atomic nitrogen incorporated interstitially just below the Si-terminated (011) facet of IrSi, axes b < a < c, the most weakly bound atom of an adsorbed layer of 5.1 N atoms/nm² (4 per cell), with the others left on the surface, most stable site 2.15 to 4.3 Å deep by r2SCAN+rVV10 on rescaled rev-vdW-DF2 geometries (remark: the same calculation in rev-vdW-DF2 missed its lab check on pure metals; the layer reconstructs the surface, and other reconstructions may be lower; a whole plane shifted sideways, so it may depend on the slab's size; reference state: metastable, as a structure with two adatoms bonded lies lower) → energy referenced to nitrogen adsorbed on the surface 0.85 eV
N absorbed interstitially beneath the Si/Ti mixed-terminated (131) surface of C54-type TiSi<sub>2</sub>, axes a < b < c, the most weakly bound atom of an adsorbed layer of 5.4 N atoms/nm² (4 per cell), with the others left on the surface, most stable site up to 2.15 Å deep by r2SCAN+rVV10 on rescaled rev-vdW-DF2 geometries (remark: the same calculation in rev-vdW-DF2 missed its lab check on pure metals; metastable, as a structure with a displaced host atom lies lower) → energy referenced to nitrogen adsorbed on the surface 1.00 eV
atomic nitrogen incorporated interstitially just below the Al-terminated (100) facet of NiAl, the most weakly bound atom of an adsorbed layer of 4.5 N atoms/nm² (3 per cell), with the others left on the surface, most stable site 2.15 to 4.3 Å deep by RPBE on rescaled rev-vdW-DF2 geometries (remark: the same calculation in rev-vdW-DF2 missed its lab check on pure metals) → energy referenced to nitrogen adsorbed on the surface 2.43 eV
interstitial nitrogen just below the molybdenum (100) surface, the most weakly bound atom of an adsorbed layer of 5.0 N atoms/nm² (4 per cell), with the others left on the surface, most stable site up to 2.15 Å deep by RPBE on rescaled rev-vdW-DF2 geometries (remark: the same calculation in rev-vdW-DF2 missed its lab check on pure metals) → energy referenced to nitrogen adsorbed on the surface 2.29 eV
interstitial N in the subsurface of Si-terminated tetragonal WSi<sub>2</sub>(112), the most weakly bound atom of an adsorbed layer of 4.8 N atoms/nm² (4 per cell), with the others left on the surface, most stable site 2.15 to 4.3 Å deep by BEEF-vdW on rescaled rev-vdW-DF2 geometries (remark: the same calculation in rev-vdW-DF2 missed its lab check on pure metals) → energy referenced to nitrogen adsorbed on the surface 3.17 eV